Simulation summary

With r2SCAN+rVV10, we obtain for CN$_3$Y$_8$ (R-3m) a layer net moment of 4.61 μB per formula unit, a layer thickness between outermost nuclei of 2.72 Å, a layer strain when freed of -1.2 %, a layer spacing in the crystal of 5.93 Å and a shortest contact between layers of 3.83 Å.
Calculations on CrSe$_4$Ti (P2/m) with r2SCAN+rVV10 yield a layer net moment of 2.42 μB per formula unit, a layer thickness between outermost nuclei of 3.11 Å, a layer spacing in the crystal of 6.25 Å and a shortest contact between layers of 3.71 Å.
Calculations on Mn$_2$Te$_6$Ti (C2/m) with r2SCAN+rVV10 yield a layer net moment of 6.3 μB per formula unit, a layer thickness between outermost nuclei of 3.38 Å, a layer strain when freed of -0.9 %, a layer spacing in the crystal of 6.55 Å and a shortest contact between layers of 3.87 Å.
Calculations on Pt2IrS6 (C2/m) with r2SCAN+rVV10 yield a layer net moment of 0.89 μB per formula unit, a layer thickness between outermost nuclei of 2.53 Å, a layer strain when freed of -0.2 %, a layer spacing in the crystal of 5.33 Å and a shortest contact between layers of 3.47 Å.
With r2SCAN+U+rVV10, we obtain for Cl$_6$CrCu$_2$ (P-1) a layer net moment of 2 μB per formula unit, a layer thickness between outermost nuclei of 2.82 Å, a layer spacing in the crystal of 5.72 Å and a shortest contact between layers of 3.54 Å.
Calculations on AgBr$_4$Mn (C2/m) with r2SCAN+U+rVV10 yield a layer net moment of 4 μB per formula unit, a layer thickness between outermost nuclei of 3.19 Å, a layer spacing in the crystal of 6.07 Å and a shortest contact between layers of 3.71 Å.
With r2SCAN+U+rVV10, we obtain for MgNi3F8 (R-3m) a layer net moment of 6 μB per formula unit, a layer thickness between outermost nuclei of 1.96 Å, a layer strain when freed of -0.9 %, a layer spacing in the crystal of 4.09 Å and a shortest contact between layers of 2.81 Å.
With r2SCAN+rVV10, we obtain for TaS2 (Fmm2) a layer net moment of 0.70 μB per formula unit, a layer thickness between outermost nuclei of 3.11 Å, a layer spacing in the crystal of 6.23 Å and a shortest contact between layers of 3.54 Å.
Calculations on NbP$_2$S$_6$ (P1) with r2SCAN+rVV10 yield a layer net moment of 1 μB per formula unit, a layer thickness between outermost nuclei of 3.29 Å, a layer spacing in the crystal of 6.34 Å and a shortest contact between layers of 3.65 Å.
Calculations on CrMnTe$_4$ (P2/m) with r2SCAN+rVV10 yield a layer net moment of 5.54 μB per formula unit, a layer thickness between outermost nuclei of 3.24 Å, a layer strain when freed of -4.4 %, a layer spacing in the crystal of 5.94 Å and a shortest contact between layers of 3.68 Å.
With r2SCAN+rVV10, we obtain for Cu$_2$NbSe$_4$ (P-42m) a layer net moment of 1 μB per formula unit, a layer thickness between outermost nuclei of 2.66 Å, a layer strain when freed of -0.3 %, a layer spacing in the crystal of 5.14 Å and a shortest contact between layers of 3.77 Å.
With r2SCAN+rVV10, we obtain for FNNi (P-3m1) a layer net moment of 1 μB per formula unit, a layer thickness between outermost nuclei of 5.40 Å, a layer strain when freed of -0.3 %, a layer spacing in the crystal of 7.61 Å and a shortest contact between layers of 2.82 Å.
Calculations on Br$_3$Fe (R-3) with r2SCAN+U+rVV10 yield a layer net moment of 5 μB per formula unit, a layer thickness between outermost nuclei of 2.94 Å, a layer strain when freed of 0.2 %, a layer spacing in the crystal of 6.14 Å and a shortest contact between layers of 3.82 Å.
Calculations on CrSeBr (Pmmn) with r2SCAN+rVV10 yield a layer net moment of 3 μB per formula unit, a layer thickness between outermost nuclei of 5.68 Å, a layer strain when freed of -0.3 %, a layer spacing in the crystal of 7.79 Å and a shortest contact between layers of 3.78 Å.
Calculations on O$_{15}$P$_5$V (P2$_1$/m) with r2SCAN+rVV10 yield a layer net moment of 2 μB per formula unit, a layer thickness between outermost nuclei of 11.40 Å, a layer strain when freed of 0.0 %, a layer spacing in the crystal of 8.38 Å and a shortest contact between layers of 2.84 Å.
With r2SCAN+U+rVV10, we obtain for CrO$_5$P (P4/n) a layer net moment of 1 μB per formula unit, a layer thickness between outermost nuclei of 5.84 Å, a layer strain when freed of -1.6 %, a layer spacing in the crystal of 4.44 Å and a shortest contact between layers of 2.86 Å.
With r2SCAN+rVV10, we obtain for SeTeV (C2/m) a layer net moment of 1.26 μB per formula unit, a layer thickness between outermost nuclei of 3.23 Å, a layer spacing in the crystal of 6.51 Å and a shortest contact between layers of 3.60 Å.
Calculations on Ta2RhTe6 (C2/m) with r2SCAN+rVV10 yield a layer net moment of 0.74 μB per formula unit, a layer thickness between outermost nuclei of 4.07 Å, a layer spacing in the crystal of 6.47 Å and a shortest contact between layers of 3.56 Å.
Calculations on S$_2$V (P-3m1) with r2SCAN+rVV10 yield a layer net moment of 1 μB per formula unit, a layer thickness between outermost nuclei of 2.86 Å, a layer strain when freed of -0.3 %, a layer spacing in the crystal of 5.75 Å and a shortest contact between layers of 3.46 Å.
Calculations on Co$_2$MnTe$_6$ (C2/m) with r2SCAN+rVV10 yield a layer net moment of 2.82 μB per formula unit, a layer thickness between outermost nuclei of 3.20 Å, a layer spacing in the crystal of 6.12 Å and a shortest contact between layers of 3.80 Å.
With r2SCAN+rVV10, we obtain for MnNbTe$_4$ (P2/m) a layer net moment of 4.01 μB per formula unit, a layer thickness between outermost nuclei of 3.44 Å, a layer spacing in the crystal of 6.39 Å and a shortest contact between layers of 3.74 Å.
Calculations on Cr$_2$F$_{12}$Zn (P-1) with r2SCAN+U+rVV10 yield a layer net moment of 2 μB per formula unit, a layer thickness between outermost nuclei of 7.06 Å, a layer spacing in the crystal of 7.97 Å and a shortest contact between layers of 2.72 Å.
Calculations on Ag$_2$Se$_4$V (P-42m) with r2SCAN+rVV10 yield a layer net moment of 0.51 μB per formula unit, a layer thickness between outermost nuclei of 2.97 Å, a layer strain when freed of 0.0 %, a layer spacing in the crystal of 5.43 Å and a shortest contact between layers of 3.52 Å.
With r2SCAN+rVV10, we obtain for CrRhSe$_4$ (C2/m) a layer net moment of 2.67 μB per formula unit, a layer thickness between outermost nuclei of 3.06 Å, a layer spacing in the crystal of 5.40 Å and a shortest contact between layers of 3.30 Å.